{"formula": "Sr2RhPtN", "sg": "P4/mmm", "xc": "DFT (r2SCAN)", "formation energy [eV atom⁻¹]": -0.69}
{"formula": "Hf6AuAs2", "sg": "P-62m", "case": "(10-10) surface, 19.3 Å film", "xc": "hybrid DFT (HSE06)", "computed band gap E_g [eV]": 0.00}
{"formula": "YNb2Ru3", "sg": "P4/mmm, #123", "case": "neutral Nb self-interstitial (Nb_i), 24-atom simulation cell", "xc": "DFT-PBEsol", "density of electronic states g(E) within roughly 0.4 eV on either side of the Fermi level [states/eV per atom]": 0.828}
{"formula": "ScBiSb2S6", "sg": "Cm, #8", "xc": "rev-vdW-DF2", "mixing enthalpy with respect to C2/m BiSbS3 and C2/m ScSbS3 [meV atom⁻¹]": 9.586}
{"formula": "HgGeSb2", "sg": "I-42d, #122", "case": "Si on the Ge site (SiGe), 1 out of 10", "xc": "DFT (r2SCAN)", "substitution energy [eV]": 0.14}
{"formula": "ordered Sn0.5Ge0.125Si0.375", "sg": "P1, #1", "case": "neutral Sn vacancy (VSn) (next to 2 Si and 2 Sn), 32-atom supercell, elemental reference states", "xc": "hybrid DFT (HSE06)", "remark": "doubtful: it includes the strain energy of another functional's geometry", "formation energy [eV]": 1.85}
{"formula": "Ni5SiSe2", "sg": "I4/mmm", "case": "sheet, 3 layers", "xc": "HSEsol", "computed band gap E_g [eV]": 0.00}
{"formula": "Co", "case": "(0001) film, about 10 Å thick, with Fe for the outermost Co", "xc": "DFT-PBEsol", "net magnetization [μ_B/atom]": 1.88}